r2SCAN+rVV10 gives single-layer GaSe stacked on polar single-layer Al2Se3 with the α-In2Se3 structure (1×1-on-1×1 heterostructure, misfit strain in the polar layer, its tetrahedral side in contact, its dipole directed toward GaSe) (remark: not checked against measurements) an Ev relative to the top-surface vacuum level (maximum at k = 0.24 × ΓM from Γ) of -4.984 eV, a layer-resolved VBM weight (layer 1, numbered bottom to top) of 100 %, a layer-resolved VBM weight (layer 2, numbered bottom to top) of 0.00 %, a conduction band minimum at Γ relative to the top vacuum level of -3.531 eV, a CBM weight on layer 1 from the bottom of 6 % and a CBM weight on layer 2 from the bottom of 94 %.

rev-vdW-DF2 with spin-orbit coupling predicts that a bilayer of GaSe-type In2SeTe (Se-In-In-Te from the bottom) in AbbA BccB stacking (stacking notation starts at the bottom, capitals mark anions) (remark: not checked against measurements) has a valence band maximum at the Γ point with respect to the top-surface vacuum level of -5.030 eV, a layer-resolved VBM weight (layer 1, numbered bottom to top) of 99 %, a layer-resolved VBM weight (layer 2, numbered bottom to top) of 1 %, a conduction band minimum at Γ relative to the top vacuum level of -4.522 eV, a CBM weight on layer 1 from the bottom of 36 % and a CBM weight on layer 2 from the bottom of 64 %.

optB86b-vdW predicts that monolayer GaSe-type AlSe on a polar monolayer of CuInP2Se6 (√3×√3 on 1×1 cells, rotated by 30°, the polar layer strained to fit, the polar layer's dipole away from GaSe-type AlSe, which lies on its side without the Cu) (remark: not checked against measurements) has a valence band edge Ev relative to the vacuum above the top surface of -5.857 eV and an energy of the conduction band bottom with the top-side vacuum level set to zero of -4.957 eV.

HSE06 on r2SCAN+rVV10 geometries predicts that a bilayer of GaSe-type Ga2SSe (S-Ga-Ga-Se from the bottom) on GaSe in AbbA CaaC stacking (stacking written from the bottom layer up, anion sites capitalized, lattice mismatch fully accommodated by strain) (remark: not checked against measurements) has a highest valence-band energy minus the top-side vacuum energy, at 0.14 of the way from the Γ point to the K point of -5.942 eV, a layer-resolved VBM weight (layer 1, numbered bottom to top) of 63 %, a layer-resolved VBM weight (layer 2, numbered bottom to top) of 37 %, a conduction band minimum at Γ relative to the top vacuum level of -3.458 eV, a CBM weight on layer 1 from the bottom of 10 % and a CBM weight on layer 2 from the bottom of 90 %.

rev-vdW-DF2 with spin-orbit coupling gives a bilayer of α-In2Se3-type Ga2Te3 (fourfold side down) in AbBcA CbBaC stacking (stacking notation starts at the bottom, capitals mark anions) (remark: not checked against measurements; rough, as the gap is nearly or fully closed; a layer's own planes slip at some shifts, so it may keep its form only by symmetry) a valence band maximum at the Γ point with respect to the top-surface vacuum level of -5.156 eV, a layer-resolved VBM weight (layer 1, numbered bottom to top) of 2 %, a layer-resolved VBM weight (layer 2, numbered bottom to top) of 98 %, a CB minimum w.r.t. the vacuum above the top surface (k at 0.96 of Γ→M) of -5.259 eV, a CBM weight on layer 1 from the bottom of 84 % and a CBM weight on layer 2 from the bottom of 16 %.

rev-vdW-DF2 predicts that a bilayer of SnSSe (S-Sn-Se from the bottom) in AbC AbC stacking (stacking notation starts at the bottom, capitals mark anions) (remark: not checked against measurements) has a valence band edge Ev relative to the vacuum above the top surface of -6.009 eV and an energy of the conduction band bottom with the top-side vacuum level set to zero of -5.319 eV.

rev-vdW-DF2 with spin-orbit coupling predicts that a bilayer of WSiGeN4 (N-Ge-N-W-N-Si-N from the bottom) on MoSi2N4 in AbBcBbA CaAbAaC stacking (stacking written from the bottom layer up, anion sites capitalized, lattice mismatch fully accommodated by strain) (remark: not checked against measurements) has a valence band maximum at the Γ point with respect to the top-surface vacuum level of -5.015 eV, a layer-resolved VBM weight (layer 1, numbered bottom to top) of 94 %, a layer-resolved VBM weight (layer 2, numbered bottom to top) of 6 %, a conduction band minimum at K relative to the top vacuum level of -3.487 eV, a CBM weight on layer 1 from the bottom of 100 % and a CBM weight on layer 2 from the bottom of 0.00 %.

rev-vdW-DF2 with spin-orbit coupling predicts that a bilayer of GaSe-type GaInS2 (S-Ga-In-S from the bottom) on ZrS2 in AbC AbbA stacking (stacking written from the bottom layer up, anion sites capitalized, lattice mismatch fully accommodated by strain) (remark: not checked against measurements) has a highest valence-band energy minus the top-side vacuum energy, at 0.17 of the way from the Γ point to the K point of -6.671 eV, a layer-resolved VBM weight (layer 1, numbered bottom to top) of 18 %, a layer-resolved VBM weight (layer 2, numbered bottom to top) of 82 %, an E_CBM(M) − E_vac (top side) of -5.814 eV, a CBM weight on layer 1 from the bottom of 98 % and a CBM weight on layer 2 from the bottom of 2 %.

r2SCAN+rVV10 gives the antiparallel AbC BaaB stacking of a GaSe-prototype AlSe layer on a SnS2 layer (stacking written from the bottom layer up, anion sites capitalized, lattice mismatch fully accommodated by strain) (remark: not checked against measurements) a highest valence-band energy minus the top-side vacuum energy, at 0.34 of the way from the Γ point to the K point of -6.064 eV, a layer-resolved VBM weight (layer 1, numbered bottom to top) of 6 %, a layer-resolved VBM weight (layer 2, numbered bottom to top) of 94 %, an E_CBM(M) − E_vac (top side) of -5.210 eV, a CBM weight on layer 1 from the bottom of 99 % and a CBM weight on layer 2 from the bottom of 1 %.

HSE06 on r2SCAN+rVV10 geometries predicts that monolayer boron phosphide on a polar monolayer of α-In2Se3-type Ga2S3 (2×2 on √3×√3 cells, rotated by 30°, the polar layer strained to fit, the polar layer's dipole away from boron phosphide, which lies on its sixfold side) (remark: not checked against measurements) has a VBM w.r.t. upper vacuum, at K (folded supercell zone) of -5.470 eV, a layer-resolved VBM weight (layer 1, numbered bottom to top) of 4 %, a layer-resolved VBM weight (layer 2, numbered bottom to top) of 96 %, an E_CBM at the supercell Γ point with the upper vacuum level set to zero of -5.018 eV, a CBM weight on layer 1 from the bottom of 100 % and a CBM weight on layer 2 from the bottom of 0.00 %.

rev-vdW-DF2 with spin-orbit coupling gives monolayer GaS on a polar monolayer of α-In2Se3-type Ga2Te3 (2×2 on √3×√3 cells, rotated by 30°, the polar layer strained to fit, the polar layer's dipole away from GaS, which lies on its sixfold side) (remark: not checked against measurements; rough, as the gap is nearly or fully closed) a VBM w.r.t. upper vacuum, at Γ (folded supercell zone) of -5.219 eV, a layer-resolved VBM weight (layer 1, numbered bottom to top) of 100 %, a layer-resolved VBM weight (layer 2, numbered bottom to top) of 0.00 %, a conduction band minimum relative to the vacuum above (at 0.13 of the way from M to K in the supercell's folded zone) of -5.073 eV, a CBM weight on layer 1 from the bottom of 99 % and a CBM weight on layer 2 from the bottom of 1 %.

rev-vdW-DF2 predicts that top-layer ZrSSe (Se-Zr-S from the bottom) over bottom-layer GaSe, AbbA CbA stacking (stacking written from the bottom layer up, anion sites capitalized, lattice mismatch fully accommodated by strain) (remark: not checked against measurements) has a valence band edge Ev relative to the vacuum above the top surface of -5.897 eV and an energy of the conduction band bottom with the top-side vacuum level set to zero of -5.316 eV.

rev-vdW-DF2 gives a bilayer of SnSSe (Se-Sn-S from the bottom) on HfSe2 in AbC AcB stacking (sites lettered from the bottom, anions in capitals, strained to a common lattice) (remark: not checked against measurements) a valence band edge Ev relative to the vacuum above the top surface of -6.007 eV and an energy of the conduction band bottom with the top-side vacuum level set to zero of -5.645 eV.

optB86b-vdW gives a bilayer heterojunction with a HfS2 top layer and a polar CuInP2Se6 bottom layer (HfS2 on the polar layer's Cu-free face, √3×√3 on 1×1 cells twisted by 30°, polar layer strained to fit with its dipole pointing away from the interface) (remark: not checked against measurements) a valence band edge Ev relative to the vacuum above the top surface of -5.662 eV and an energy of the conduction band bottom with the top-side vacuum level set to zero of -5.319 eV.

r2SCAN+rVV10 gives a bilayer of GaSe-type Ga2SSe (Se-Ga-Ga-S from the bottom) on HfS2 in AbC AccA stacking (sites lettered from the bottom, anions in capitals, strained to a common lattice) (remark: not checked against measurements) a highest valence-band energy minus the top-side vacuum energy, at 0.21 of the way from the Γ point to the K point of -6.309 eV, a layer-resolved VBM weight (layer 1, numbered bottom to top) of 10 %, a layer-resolved VBM weight (layer 2, numbered bottom to top) of 90 %, an E_CBM(M) − E_vac (top side) of -5.273 eV, a CBM weight on layer 1 from the bottom of 100 % and a CBM weight on layer 2 from the bottom of 0.00 %.

HSE06 on r2SCAN+rVV10 geometries gives a single CuInP2S6-type layer of CuLaP2Se6 (relaxed from a polar start, dipole up) (remark: not checked against measurements; another form is lower than the polar one) a valence band maximum at the Γ point with respect to the top-surface vacuum level of -6.397 eV and a conduction band minimum at K relative to the top vacuum level of -3.926 eV.

DFT-LDA predicts that a parallel bilayer of H-WTe2 on HfS2 in AbC AbA stacking (stacking written from the bottom layer up, anion sites capitalized, lattice mismatch fully accommodated by strain) (remark: not checked against measurements; rough, as the gap is nearly or fully closed) has a valence band edge Ev relative to the vacuum above the top surface of -5.003 eV and an energy of the conduction band bottom with the top-side vacuum level set to zero of -5.008 eV.

DFT-LDA gives HfSSe (S-Hf-Se upward) on SnS2, AbC AcB stacked heterobilayer (stacking written from the bottom layer up, anion sites capitalized, lattice mismatch fully accommodated by strain) (remark: not checked against measurements) a valence band edge Ev relative to the vacuum above the top surface of -5.828 eV and an energy of the conduction band bottom with the top-side vacuum level set to zero of -5.517 eV.

rev-vdW-DF2 predicts that the MoSSe/MoSSe bilayer (AbA BcB, bottom layer S-Mo-Se, top layer Se-Mo-S, both read upward) (ε_biaxial = -4%, registry given bottom first, anions in caps) (remark: not checked against measurements) has a valence band edge Ev relative to the vacuum above the top surface of -6.102 eV and an energy of the conduction band bottom with the top-side vacuum level set to zero of -4.865 eV.

r2SCAN+rVV10 predicts that the HfSSe-on-HfS2 bilayer, AbC AbC stacked, with the HfSSe layer ordered S-Hf-Se upward (stacking written from the bottom layer up, anion sites capitalized, lattice mismatch fully accommodated by strain) (remark: not checked against measurements) has a valence band maximum at the Γ point with respect to the top-surface vacuum level of -6.074 eV, a layer-resolved VBM weight (layer 1, numbered bottom to top) of 0.00 %, a layer-resolved VBM weight (layer 2, numbered bottom to top) of 100 %, an E_CBM(M) − E_vac (top side) of -5.127 eV, a CBM weight on layer 1 from the bottom of 81 % and a CBM weight on layer 2 from the bottom of 19 %.

rev-vdW-DF2 gives the HfSSe-on-ZrS2 bilayer, AbC AbC stacked, with the HfSSe layer ordered Se-Hf-S upward (stacking written from the bottom layer up, anion sites capitalized, lattice mismatch fully accommodated by strain) (remark: not checked against measurements) a valence band edge Ev relative to the vacuum above the top surface of -5.905 eV and an energy of the conduction band bottom with the top-side vacuum level set to zero of -5.440 eV.

HSE06 on r2SCAN+rVV10 geometries gives an NbOI2-type monolayer of NbOClI (Cl and I on alternate bridges, with the metals paired across Cl) (relaxed from a polar start) (remark: not checked against measurements) a valence band maximum at the Γ point with respect to the top-surface vacuum level of -6.456 eV and a conduction band minimum at Y relative to the top vacuum level of -4.768 eV.

DFT-LDA gives a parallel bilayer of GaSe-type AlS on GaS in AbbA CaaC stacking (stacking written from the bottom layer up, anion sites capitalized, lattice mismatch fully accommodated by strain) (remark: not checked against measurements) a valence band edge Ev relative to the vacuum above the top surface of -6.105 eV and an energy of the conduction band bottom with the top-side vacuum level set to zero of -4.416 eV.

HSE06 on r2SCAN+rVV10 geometries gives a bilayer heterojunction with a WSe2 top layer and a polar CuBiP2Se6 bottom layer (2×2 top layer, 1×1 polar bottom layer strained to fit, its intrinsic dipole pointing to WSe2 above its Cu side) (remark: not checked against measurements) a VBM w.r.t. upper vacuum, at K (folded supercell zone) of -5.488 eV, a layer-resolved VBM weight (layer 1, numbered bottom to top) of 0.00 %, a layer-resolved VBM weight (layer 2, numbered bottom to top) of 100 %, an E_CBM at the supercell Γ point with the upper vacuum level set to zero of -3.783 eV, a CBM weight on layer 1 from the bottom of 97 % and a CBM weight on layer 2 from the bottom of 3 %.

rev-vdW-DF2 predicts that 4-layer GaSe in the AbbA-BaaB-AbbA-BaaB stacking order (stacking notation starts at the bottom, capitals mark anions) (remark: not checked against measurements) has a valence band edge Ev relative to the vacuum above the top surface of -5.451 eV and an energy of the conduction band bottom with the top-side vacuum level set to zero of -4.401 eV.

HSE06 on r2SCAN+rVV10 geometries predicts that an AbC–AccA-stacked antiparallel van der Waals heterobilayer of GaSe-type AlSe on ZrS2 (stacking written from the bottom layer up, anion sites capitalized, lattice mismatch fully accommodated by strain) (remark: not checked against measurements) has a highest valence-band energy minus the top-side vacuum energy, at 0.28 of the way from the Γ point to the K point of -6.341 eV, a layer-resolved VBM weight (layer 1, numbered bottom to top) of 9 %, a layer-resolved VBM weight (layer 2, numbered bottom to top) of 91 %, an E_CBM(M) − E_vac (top side) of -5.026 eV, a CBM weight on layer 1 from the bottom of 99 % and a CBM weight on layer 2 from the bottom of 1 %.

HSE06 on r2SCAN+rVV10 geometries predicts that an antiparallel bilayer of Bi2SeTe2 in AbCaB CbAcB stacking (stacking notation starts at the bottom, capitals mark anions) (remark: not checked against measurements) has a highest valence-band energy minus the top-side vacuum energy, at 0.08 of the way from the Γ point to the K point of -5.523 eV, a layer-resolved VBM weight (layer 1, numbered bottom to top) of 51 %, a layer-resolved VBM weight (layer 2, numbered bottom to top) of 49 %, a conduction band minimum at Γ relative to the top vacuum level of -4.473 eV, a CBM weight on layer 1 from the bottom of 47 % and a CBM weight on layer 2 from the bottom of 53 %.

rev-vdW-DF2 predicts that a bilayer of WSSe (S-W-Se from the bottom) on WSSe (Se-W-S from the bottom) in AbA BcB stacking (under a vertical pressure of 1 GPa, sites lettered from the bottom, anions in capitals) (remark: not checked against measurements) has a valence band edge Ev relative to the vacuum above the top surface of -4.702 eV and an energy of the conduction band bottom with the top-side vacuum level set to zero of -3.694 eV.

rev-vdW-DF2 with spin-orbit coupling predicts that the SnSSe-on-ZrSe2 bilayer, AbC AbC stacked, with the SnSSe layer ordered S-Sn-Se upward (stacking written from the bottom layer up, anion sites capitalized, lattice mismatch fully accommodated by strain) (remark: not checked against measurements; rough, as the gap is nearly or fully closed) has a valence band maximum at the Γ point with respect to the top-surface vacuum level of -5.408 eV, a layer-resolved VBM weight (layer 1, numbered bottom to top) of 100 %, a layer-resolved VBM weight (layer 2, numbered bottom to top) of 0.00 %, an E_CBM(M) − E_vac (top side) of -5.367 eV, a CBM weight on layer 1 from the bottom of 39 % and a CBM weight on layer 2 from the bottom of 61 %.

HSE06 on r2SCAN+rVV10 geometries predicts that monolayer AlS isostructural with GaSe, on a monolayer of polar Ga2S3 isostructural with α-In2Se3 (1×1 AlS cells on 1×1 polar-layer cells, polar layer strained, dipole toward the GaSe-type overlayer on its fourfold side) (remark: not checked against measurements) has an Ev relative to the top-surface vacuum level (maximum at k = 0.27 × ΓM from Γ) of -5.748 eV, a layer-resolved VBM weight (layer 1, numbered bottom to top) of 100 %, a layer-resolved VBM weight (layer 2, numbered bottom to top) of 0.00 %, an E_CBM(M) − E_vac (top side) of -3.942 eV, a CBM weight on layer 1 from the bottom of 4 % and a CBM weight on layer 2 from the bottom of 96 %.

DFT-LDA gives a bilayer of GaSe-type GaInS2 (S-Ga-In-S from the bottom) in AbbA BccB stacking (stacking notation starts at the bottom, capitals mark anions) (remark: not checked against measurements) a valence band edge Ev relative to the vacuum above the top surface of -6.519 eV and an energy of the conduction band bottom with the top-side vacuum level set to zero of -5.056 eV.

HSE06 on r2SCAN+rVV10 geometries predicts that bilayer of CdI2-type ZnCl2 on HfS2 with parallel layers in AbC/BcA stacking (stacking written from the bottom layer up, anion sites capitalized, lattice mismatch fully accommodated by strain) (remark: not checked against measurements) has a valence band maximum at the Γ point with respect to the top-surface vacuum level of -6.890 eV, a layer-resolved VBM weight (layer 1, numbered bottom to top) of 100 %, a layer-resolved VBM weight (layer 2, numbered bottom to top) of 0.00 %, an E_CBM(M) − E_vac (top side) of -4.950 eV, a CBM weight on layer 1 from the bottom of 100 % and a CBM weight on layer 2 from the bottom of 0.00 %.